Simulation summary

| compound | space group | method | remark | result |
|---|---|---|---|---|
| C18H12F4N2S2 | P21/c | r2SCAN+rVV10 | - | mean Bader basin volume V_Bader of C 9.7 Å^3; mean Bader basin volume V_Bader of H 6.4 Å^3; mean Bader basin volume V_Bader of N 16.1 Å^3; mean Bader basin volume V_Bader of S 25.5 Å^3; mean Bader basin volume V_Bader of F 14.7 Å^3 |
| Ba4AgIn2 | I4/mmm | r²SCAN | - | interband ε_2 at 0.5 eV 44; interband ε_2 at 0.75 eV 35; interband ε_2 at 1 eV 24; interband ε_2 at 1.25 eV 17; interband ε_2 at 1.5 eV 12; interband ε_2 at 2 eV 8.3 |
| CsYCrCl6 | C2 | r2SCAN+U+rVV10 | - | NN Cr–Cl separation 2.40 Å; NN Y–Cl separation 2.58 Å; NN Cs–Cl separation 3.41 Å |
| ZnNiCoO(PO4)2 | Pnma | r2SCAN+U | - | modulus of the nickel nuclear quadrupole coupling e²Qq/h 14.6 MHz; highest Ni NQR frequency 7.94 MHz; main component V_zz of the EFG tensor at Co 14.8 ×10²¹ V/m²; asymmetry parameter η of the Co EFG tensor 0.07; modulus of the cobalt nuclear quadrupole coupling e²Qq/h 150 MHz; highest Co NQR frequency 32.2 MHz |
| La3BiO4Cl4 | Amm2 | HSE06 | - | calculated VBM–CBM gap 5.04 eV |
| Rb4BaSi3O9 | Ama2 | r²SCAN | - | conduction-band density-of-states effective mass 0.45 m₀; effective density of states in the conduction band at 300 K 7.5e+18 cm⁻³; gap to the next-higher conduction band 1.13 eV; m_h 39 m₀; hole density-of-states effective mass 18 m₀; N_V (300 K) 2e+21 cm⁻³ |
| Ni9GaSi2 | P4/mmm | r²SCAN | - | Ni 3d orbital occupancy per atom 8.8; E_F-referenced center of mass of the occupied Ni 3d partial DOS -2.12 eV; Ga 4s orbital occupancy per atom 1.3; E_F-referenced center of mass of the occupied Ga 4s partial DOS -7.36 eV; Ga 4p orbital occupancy per atom 2.5; E_F-referenced center of mass of the occupied Ga 4p partial DOS -4.39 eV |
| KTl2ScCl6 | R-3 | r2SCAN+rVV10 shifted to the HSE06 gap | - | energy at which direct absorption first reaches 1 per micrometre 4.97 eV; calculated optical absorption onset relative to E_g 0.06 eV; energy at which direct absorption first reaches 10 per micrometre 5.08 eV; α_direct at λ = 589 nm 0.00 per μm; ideal solar cell efficiency for a 0.5 μm thick absorber with direct absorption only 0.0 % |
| K2NaScCl6 | P21/c | r2SCAN+rVV10 shifted to the HSE06 gap | - | energy at which direct absorption first reaches 1 per micrometre 5.82 eV; calculated optical absorption onset relative to E_g 0.05 eV; energy at which direct absorption first reaches 10 per micrometre 5.90 eV; α_direct at λ = 589 nm 0.00 per μm; ideal solar cell efficiency for a 0.5 μm thick absorber with direct absorption only 0.0 % |
| Zr4PS5 | C2/m | r²SCAN | - | abs. cross section per particle volume (small sphere in water, 400–700 nm) 17 μm²/μm³; abs. cross section per particle volume (small sphere in water, 700–1350 nm) 10 μm²/μm³ |
| SrRhGa3 | I4mm | r²SCAN | - | reflectivity (450 nm) 54 %; reflectivity (550 nm) 68 %; reflectivity (633 nm) 74 %; reflectivity (650 nm) 75 % |
| HfTi4Sn | P6/mmm | r²SCAN | With all its spins parallel, the crystal lies 61 meV per spin above this order in r2SCAN, which is far less than in the model. So its spins don't follow the model, and none of these values can be relied on | Neel temperature 432 K; magnetic transition temperature from mean-field theory (MFT) 550 K; Curie-Weiss temperature θ_CW -395 K; spin-wave bandwidth 424 meV; spin-wave velocity along the fastest direction 90 km s⁻¹ |